Calculated properties

Sb2SeTe2, sheet by GGA-PBEsol → electron affinity 4.3 eV
CuCl2, sheet by r²SCAN (remark: doubtful) → electron affinity 6.3 eV
Pb2SSe, atomically thin sheet, ε_biax = +2% in plane by GGA-PBE (remark: doubtful) → electron affinity 3.1 eV
AsO8PSb2, atomically thin sheet by LDA (remark: doubtful) → electron affinity 3.2 eV
HfSe6Zr, atomically thin sheet, ε_biax = +2% in plane by GGA-PBE (remark: doubtful) → electron affinity 4.8 eV
PtS4Zr, atomically thin sheet, -2% in-plane uniaxial strain perpendicular to the shortest lattice vector by GGA-PBE → electron affinity 5.2 eV
FGeH6P, atomically thin sheet by GGA-PBEsol (remark: doubtful) → electron affinity 3.1 eV
S4SnZr, atomically thin sheet, ε_biax = +0.5% in plane by WC → electron affinity 6.3 eV
GaIn3SSe3, atomically thin sheet, ε_biax = -1.5% in plane by GGA-PBEsol (remark: doubtful) → electron affinity 4.3 eV
MoO6W, atomically thin sheet, ε_biax = +2.4% in plane by LDA (remark: doubtful) → electron affinity 6.7 eV
PtSSe, atomically thin sheet by HSE (remark: doubtful) → electron affinity 4.7 eV
InCl, sheet by TPSS → electron affinity 2.4 eV
InSe, sheet by PBEsol+D3(BJ) → electron affinity 4.2 eV
MoSeTe, sheet, -2.4% biaxial strain in its plane by HSE06@PBE (remark: doubtful) → electron affinity 3.8 eV
HgI2, sheet by r²SCAN → electron affinity 4.7 eV
Mg4I5Br3, sheet, +4.5% biaxial strain in its plane by HSE06@PBE → electron affinity 2.7 eV
SSeSn2, atomically thin sheet by GGA-PBEsol → electron affinity 3.4 eV
S2Zr, atomically thin sheet, uniaxial ε = +4% along the shortest lattice translation by LDA → electron affinity 5.5 eV
AgBiCl4, atomically thin sheet, at the lattice parameters of NaBiCl4 by PW91 → electron affinity 4.8 eV
BiInSb2Te6, sheet by GGA-PBEsol (remark: doubtful) → electron affinity 4.6 eV
Sb2Br2ClI3, sheet by MS2 (remark: doubtful) → electron affinity 4.0 eV
PtS2Se2Zr, atomically thin sheet, ε_biax = +1.5% in plane by r²SCAN (remark: doubtful) → electron affinity 5.0 eV
MoSe4W, atomically thin sheet by r²SCAN → electron affinity 3.7 eV
Ga2SeS, sheet by r²SCAN → electron affinity 3.8 eV
C2SbV, atomically thin sheet, ε_biax = +2.4% in plane by r²SCAN (remark: doubtful) → electron affinity 5.3 eV
BiInBr6, sheet, +2.4% biaxial strain in its plane by GGA-PBE → electron affinity 4.2 eV
Ge2SSe, atomically thin sheet, +2% in-plane uniaxial strain perpendicular to the shortest lattice vector by LDA → electron affinity 3.6 eV
BiIO, atomically thin sheet, uniaxial ε = +2% along the shortest lattice translation by RPBE → electron affinity 4.5 eV
SnSSe, sheet, +1.5% uniaxial strain in its plane, at right angles to a shortest lattice vector, other dimensions held by GGA-PBE (remark: doubtful) → electron affinity 5.5 eV
GaInTe2, atomically thin sheet by GGA-PBEsol (remark: doubtful) → electron affinity 4.0 eV
BiGeS4Sb, atomically thin sheet, ε_biax = +2% in plane by HSE06@PBE (remark: doubtful) → electron affinity 5.1 eV
Mo3S4Se2, atomically thin sheet by r2SCAN+rVV10 (remark: doubtful) → electron affinity 3.8 eV